Simulation summary

1. PtAg₃ intermetallic (#166), (11-20) surface plane, 8.4 Å slab: WC E_vac − EF 4.20 eV
2. Au₅Cu₄Ga₂ intermetallic (#12), (100) surface plane, 4.3 Å slab: HSE E_vac − EF 4.61 eV
3. Sc2Ni2Si (C2/c), (010) surface, 5.0 Å film: AM05 E_vac − EF 2.97 eV
4. HfZr₂Ru₃ intermetallic (#164), (10-10) surface plane, 7.9 Å slab: HISS E_vac − EF 3.40 eV
5. ScNi₂Cu₄ intermetallic (#139), (101) surface plane, 3.7 Å slab: LDA E_vac − EF 5.04 eV
6. Ir2Si (Pnma), (010) surface, 8.0 Å film: r2SCAN+SOC E_vac − EF 5.11 eV
7. YPd₂Zn₄ intermetallic (#136), (100) surface plane, 3.7 Å slab: r²SCAN E_vac − EF 3.85 eV
8. CuIn₃ intermetallic (#11), (010) surface plane, 7.9 Å slab: GGA-PBEsol E_vac − EF 3.92 eV
9. La₃AuAl₃Si₂ (lanthanum gold aluminum silicide) (#189), (10-10) surface plane, 6.2 Å slab: r²SCAN E_vac − EF 2.44 eV
10. V2MoAu, (100) film, about 9 Å thick (on the ordered crystal's own axes), with Ag for the outermost Au: GGA-PBEsol E_vac − EF 3.91 eV
11. UPt intermetallic (#63), (001) surface plane, 4.0 Å slab: PBEsol+SOC E_vac − EF 3.86 eV
12. Ag₃CuAl₂ intermetallic (#99), (110) surface plane, 8.6 Å slab: LDA E_vac − EF 4.64 eV
13. MgHf₂Ni₄Al intermetallic (#164), (11-20) surface plane, 10.3 Å slab: GGA-PBEsol E_vac − EF 4.28 eV
14. InSnBi intermetallic (#107), (100) surface plane, 3.6 Å slab: r2SCAN+SOC E_vac − EF 3.98 eV
15. PtSbAs (#14), (001) surface plane, 9.4 Å slab: TM E_vac − EF 4.81 eV
16. Ni₄Au₂Si₇ (nickel gold silicide) (#12), (001) surface plane, 14.9 Å slab: HSE E_vac − EF 4.97 eV